Computed values

## TiNiSi₂ in No. 59, (100)-oriented surface, thickness t = 3.8 Å
DFT (LDA) results
calculated band-gap energy: 0.00 eV

## α-CsReO4 in I41/amd
DFT-r2SCAN results
a-axis lattice constant: 5.910 angstrom
c-axis length: 14.76 angstrom
ρ: 4.936 g/cm3
⟨dNN⟩: 1.967 angstrom
minimum distance between any two atoms: 1.741 angstrom
expt.: CsReO4 (orthorhombic H0_4, Pnma): density 4.99 g/cm³

## FeSe in P63mc, (10-10) surface, 6.8 Å film
DFT-PBE results
remark: not the ground state
⟨dNN⟩: 2.322 angstrom
z_max − z_min of the slab's atomic positions: 3.251 angstrom
minimum distance between any two atoms: 2.322 angstrom

## Sc₃In₂GaN₆ in No. 12
PET-OMat-S (machine-learned potential) results
mean atomic volume: 11.8 Å3/atom

## Mg₂CdO₃ in No. 71, (010)-oriented surface, thickness t = 8.9 Å
DFT-PBE results
remark: doubtful: it includes the strain energy of another functional's geometry
surface formation energy: 0.55 J m⁻²

## BaSrTiSnO₆ in No. 47
DFT-PBE results
E_f: -2.66 eV/atom

## ScSnGeSbSe₅ in No. 156
DFT (LDA) results
calculated band-gap energy: 0.49 eV

## Sr₂AgAuP₂ in No. 187, neutral Ag vacancy, 24-atom supercell, referenced to the pure elements
SevenNet-0 (machine-learned potential) results
defect formation enthalpy ΔHf: 0.39 eV